Computed values

Crystal; Space group; Case; Functional; Remark; Result
gray Se; -; substitutional O (O_Se); hybrid DFT (HSE06); -; "transition level above valence band (0/-1) 1.29 eV; transition level below conduction band (0/-1) 0.28 eV; transition level above valence band (-1/-2) 1.41 eV; transition level below conduction band (-1/-2) 0.16 eV"
alpha-MgSO4; -; Al at the Mg position (Al_Mg); r2SCAN with HSE06 band edges; further charges may be stable; "unpaired electrons (charge +1) 0.00; unpaired electrons (charge 0) 1"
Sb4(P2Se6)3; P2_1/c; (001) surface, Se termination above Se; r2SCAN+rVV10; -; tensile surface stress averaged over directions -0.1 N/m
h-BN; P6_3/mmc; C at the B position neighboring Mg at the B position (C_B–Mg_B); hybrid DFT (HSE06); C_B–Mg_B(-2) has rearranged away from the named sites; "transition level above valence band (0/-2) 4.93 eV; transition level below conduction band (0/-2) 0.62 eV"
NaVSi2O6; C2/c; (11-1) surface, NaO termination above Si; r2SCAN+U; -; surface energy 1.24 J/m2
Y3ScAl4; P4/mmm; (101) surface, Y termination above Y and, on the other side, Al termination above Al; DFT (r2SCAN); -; "mean surface energy 1.48 J/m²; mean tensile surface stress averaged over directions 0.9 N/m"
MnPt; P4/mmm; -; DFT (r2SCAN); -; nearest neighbours (Mn–Pt) 2.71 Å
CaYCuSe2S; Cmcm; (010) surface, Ca termination above 2 Se, from the bulk band edges; hybrid DFT (HSE06); -; ionization energy 3.99 eV
DyZn12; I4/mmm; (101) surface, Zn termination above 4 Zn; DFT (r2SCAN); -; work function 4.44 eV
HgCd2Te3; Cmc21; N on Te's site, site 8b at 0.17 0.33 0.87, in the growth that favours it most; r2SCAN+rVV10 with HSE06 band edges; -; formation energy with Fermi level in mid gap 3.66 eV
AuAsOS; P2_1; O-on-S antisite (O_S), site 2a at 0.22 0.2 0.81; hybrid DFT (HSE06); -; "transition level above valence band (0/-2) 2.30 eV; transition level below conduction band (0/-2) 0.57 eV"
Sr3EuRhO6; R-3c; (02-21) surface, ending in O over SrEuO (out of SrEuO2) and O; DFT (r2SCAN); -; work function 2.92 eV